1. Ir$_{2}$Ga$_{9}$ (Pc): r²SCAN interband ε2 (0.5 eV) 43, interband ε2 (0.75 eV) 35, interband ε2 (1 eV) 30, interband ε2 (1.25 eV) 29, interband ε2 (1.5 eV) 30, interband ε2 (2 eV) 29